Calculated properties

With HISS, we obtain for a V_As–2H complex near the Al$_{2}$O$_{3}$/cation-terminated In$_{0.5}$Ga$_{0.5}$As(001) interface (depth 2.0 Å in In$_{0.5}$Ga$_{0.5}$As from interface 1, upper cation-terminated In$_{0.5}$Ga$_{0.5}$As(001)/Al$_{2}$O$_{3}$ interface) (remark: one site in one model; one charge is only metastable; the passivant doesn't stay bonded at the defect; includes a wider rearrangement of the stack; its depth differs with its charge; the same calculation in HSE06 missed its lab check) an E(+5/+3) − E$_{V}$, with E$_{V}$ of In$_{0.5}$Ga$_{0.5}$As of -0.30 eV and an E(+4/+3) − E$_{V}$, with E$_{V}$ of In$_{0.5}$Ga$_{0.5}$As of -0.91 eV.